compound	theory	result
4-coordinated vacancy neighboring one dopant atom in Sn-doped polar HfO2 for Δμ(O) = −2 eV	VASP (PBEsol, Makov-Payne)	ionic relaxation energy for the first excess electron 1.29 eV; optical ionisation energy of the first captured electron 3.61 eV; defect correlation energy U -0.445 eV
four-coordinate O with Ti and Mg neighbors in Y2O3 (Δμ(O) = −2 eV)	our DFT code (r2SCAN, Freysoldt)	ionic relaxation energy for the first excess electron 0.987 eV; optical ionisation energy of the first captured electron 1.97 eV